## CaAg2TeSe4 (Imma)
r²SCAN+rVV10 results
D(E) averaged from about 0.4 eV below to about 0.4 eV above E_F: 0.368 states/eV per atom

## L12 MnPt3 (Pm-3m), Ti incorporated on the Mn sublattice, 1 in 8
hybrid DFT (HSE06) results
remark: doubtful
D(E) averaged from about 0.4 eV below to about 0.4 eV above E_F: 0.492 states/eV per atom